Calculated properties

ZnIn5 (space group R32) | optB88-vdW | density of states within about 0.2 eV of the Fermi level 0.473 states/eV per atom
Fe2MnNi (space group P2/m) | r²SCAN (remark: not the ground state) | density of states within about 0.2 eV of the Fermi level 0.742 states/eV per atom | mean Fermi velocity 2.983 10⁵ m/s | spin polarisation near the Fermi level -57.04 % | largest spin moment on one atom 3.309 μB